When the (110) surface of RuPtNi2Al4 (space group P4mm) (8.5 Å film) is calculated with r2SCAN+rVV10, the calculated band gap is 0.00 eV.
We ran HSEsol+SOC on cadmium germanium nitride(010) surface (space group #33) (13.7 Å thick film) and found that its electron affinity is 4.32 eV.